According to scalar-relativistic r2SCAN, a single gas-phase pair of neutral Sc and Br atoms (minimum-energy electronic state among those found) has a HOMO energy at 0.6 Å of -5.11 eV, a HOMO energy at 0.7 Å of -4.58 eV, a HOMO energy at 0.8 Å of -3.06 eV, a HOMO energy at 0.9 Å of -2.11 eV, a HOMO energy at 1 Å of -3.20 eV and a HOMO energy at 1.1 Å of -2.88 eV.

According to HSE06 ΔSCF on r2SCAN+rVV10 geometries, an O atom (in C8H20HfO4; bonded to C and Hf, and to Si of the surface) of reacted Hf(OEt)4 (split into C6H15HfO3 (on O) and C2H5O (on Si)) on amorphous SiO2 with 4.1 OH per nm² (coverage 0.34 per nm²) (remark: not checked against measurements; one small patch, and a learned potential made the glass; the surface is metastable, as it has a lower form; other products may be lower) has a core-level O 1s binding-energy shift (relative to O bonded to C and Hf in gaseous Hf(OEt)4) of 1.79 eV.

At the ωB97M-V//ωB97X-D3(BJ) level, gaseous SnH3(OSiMe3) (name: trihydrido(trimethylsiloxo)tin) (remark: not checked against measurements) shows a vertical ionization potential of 9.75 eV, an adiabatic ionisation potential (AIP) of 8.86 eV, an electron affinity (adiabatic) of 0.14 eV and a VDE (anion) of 1.93 eV.

According to r²SCAN, La$_2$Ru$_3$Ge$_5$ [Ibam, orthorhombic] (structure optimized with r2SCAN, axes chosen so that b > a > c) has an areal ballistic conductance for transport normal to the (001) plane of 0.119 ×10¹⁵ S/m², an areal ballistic conductance for transport normal to the (100) plane of 0.0928 ×10¹⁵ S/m², an areal ballistic conductance for transport normal to the (010) plane of 0.0671 ×10¹⁵ S/m², an areal ballistic conductance for transport normal to the (110) plane of 0.0872 ×10¹⁵ S/m², an areal ballistic conductance for transport normal to the (101) plane of 0.118 ×10¹⁵ S/m² and an areal ballistic conductance for transport normal to the (011) plane of 0.112 ×10¹⁵ S/m².